Simulation summary

Compound; System; Method; Remark; Mean static electronic polarizability [Å³]
gaseous SnFI; name: fluoroiodotin; ωB97M-V without VV10//ωB97X-D3(BJ); not checked against measurements; 11.5
gaseous PdCl2; name: palladium dichloride; ωB97M-V without VV10//ωB97X-D3(BJ); not checked against measurements; 11.7
gaseous GaHI; name: hydridoiodogallium; ωB97M-V without VV10//ωB97X-D3(BJ); not checked against measurements; 10.8
gaseous SiMe2(SMe); name: (methanethiolato)dimethylsilicon; ωB97M-V without VV10//ωB97X-D3(BJ); not checked against measurements; 14.0
gaseous CH2OMe; name: methoxymethyl radical; ωB97M-V without VV10//ωB97X-D3(BJ); not checked against measurements; 5.15
gaseous Co(CO)(NO); name: carbonyl(nitrosyl)cobalt; ωB97M-V without VV10//ωB97X-D3(BJ); "not checked against measurements; spin-contaminated"; 9.84
gaseous TiClBr3; name: tribromochlorotitanium; ωB97M-V without VV10//ωB97X-D3(BJ); not checked against measurements; 17.4
gaseous MnCl3; name: manganese trichloride; ωB97M-V without VV10//ωB97X-D3(BJ); not checked against measurements; 11.8
gaseous BBr3(py); name: tribromo(pyridine)boron; ωB97M-V without VV10//ωB97X-D3(BJ); not checked against measurements; 21.3
gaseous NbF5(PH3); name: pentafluoro(phosphine)niobium; ωB97M-V without VV10//ωB97X-D3(BJ); not checked against measurements; 10.4
gaseous AuBr; name: gold monobromide; ωB97M-V without VV10//ωB97X-D3(BJ); not checked against measurements; 8.00
gaseous C2H; name: ethynyl radical; ωB97M-V without VV10//ωB97X-D3(BJ); not checked against measurements; 3.66
gaseous Al(O2CH)2; name: bis(formato)aluminium; ωB97M-V without VV10//ωB97X-D3(BJ); not checked against measurements; 9.61
gaseous Co(O)H; name: hydridooxocobalt; ωB97M-V without VV10//ωB97X-D3(BJ); not checked against measurements; 5.06
gaseous SnMe3(acac); name: (acetylacetonato)trimethyltin; ωB97M-V without VV10//ωB97X-D3(BJ); not checked against measurements; 22.1
gaseous Hf(CF3)Cl3; name: trichloro(trifluoromethyl)hafnium; ωB97M-V without VV10//ωB97X-D3(BJ); not checked against measurements; 14.2
gaseous GeH3(SH); name: (sulfanyl)germane; ωB97M-V without VV10//ωB97X-D3(BJ); not checked against measurements; 8.24
gaseous RuMe4; name: tetramethylruthenium; ωB97M-V without VV10//ωB97X-D3(BJ); not checked against measurements; 14.9
gaseous V(O)Me3; name: trimethyloxovanadium; ωB97M-V without VV10//ωB97X-D3(BJ); not checked against measurements; 12.4
gaseous HfH2; name: hafnium dihydride; ωB97M-V without VV10//ωB97X-D3(BJ); "not checked against measurements; spin-contaminated"; 10.9
gaseous ZrF3Cl; name: chlorotrifluorozirconium; ωB97M-V without VV10//ωB97X-D3(BJ); not checked against measurements; 7.44
gaseous ZrHCl2; name: dichlorohydridozirconium; ωB97M-V without VV10//ωB97X-D3(BJ); not checked against measurements; 11.5
gaseous YCl2; name: yttrium dichloride; ωB97M-V without VV10//ωB97X-D3(BJ); not checked against measurements; 17.1
gaseous SiClBrI; name: bromochloroiodosilyl radical; ωB97M-V without VV10//ωB97X-D3(BJ); not checked against measurements; 14.9
gaseous SnMe3(OH); name: hydroxotrimethyltin; ωB97M-V without VV10//ωB97X-D3(BJ); not checked against measurements; 12.3
gaseous WHF2; name: difluorohydridotungsten; ωB97M-V without VV10//ωB97X-D3(BJ); "not checked against measurements; a ground state's spin is unsure"; 6.37
gaseous Nb(OMe)2; name: dimethoxoniobium; ωB97M-V without VV10//ωB97X-D3(BJ); not checked against measurements; 14.4
gaseous Zn(OSiH3); name: (siloxo)zinc; ωB97M-V without VV10//ωB97X-D3(BJ); not checked against measurements; 9.34
gaseous InF2I; name: difluoroiodoindium; ωB97M-V without VV10//ωB97X-D3(BJ); not checked against measurements; 9.81
gaseous AlFCl2; name: dichlorofluoroaluminium; ωB97M-V without VV10//ωB97X-D3(BJ); not checked against measurements; 7.28
gaseous Ca(OH); name: hydroxocalcium; ωB97M-V without VV10//ωB97X-D3(BJ); not checked against measurements; 19.4
gaseous PdI; name: palladium monoiodide; ωB97M-V without VV10//ωB97X-D3(BJ); not checked against measurements; 9.87